Calculated properties

ordered ScGe2In0.5Ga0.5Te5 (space group P3m1, No. 156)
functional: PBEsol
density of states within about 0.4 eV of the Fermi level: 0.331 states/eV per atom

monoclinic zirconia, (001)-oriented surface, 5.3 Å film
functional: rigid-ion Morse (force field)
surface energy: 2.24 J/m²
experimental value: ZrO2 (monoclinic, P21/c): mean surface energy 2.9 J/m² (surface enthalpy, hydrated surface, averaged over facets, calorimetry on nanoparticles)

Li2ZrWO6 (space group R3, No. 146), N-for-O substitution (site 1 of 2), 8.33% N
functional: HSE06@PBE
theoretical widest gap near the Fermi level: 2.056 eV
theoretical gap between filled and empty levels: 1.343 eV
net spin moment of the cell: 1 μB
largest spin moment on one atom: 0.248 μB

cubic Laves phase HfMo2, Re-for-Mo substitution, 1 in 16
functional: revPBE
density of states within about 0.4 eV of the Fermi level: 0.557 states/eV per atom

ZnSiSb2 (space group P3m1, No. 156)
functional: PBE
formation energy: 0.11 eV per atom

ordered GaAs0.5Sb0.5 (space group P3m1, No. 156)
functional: r2SCAN
lattice constant a: 4.163 Å
lattice constant c: 6.876 Å
density: 5.409 g/cm³
mean distance to the nearest neighbour: 2.513 Å
shortest distance between two atoms: 2.467 Å

Hf2ZrCN2 (space group P-3m1, No. 164), (10-10)-oriented surface, 11.3 Å film
functional: optB88-vdW
density of states within about 0.2 eV of the Fermi level: 0.280 states/eV per atom

ordered BiSbSe1.5Te1.5 (space group Pm, No. 6), two-dimensional structure, 1 layer
functional: PBE+D3(BJ)
cleavage energy: 0.45 J/m²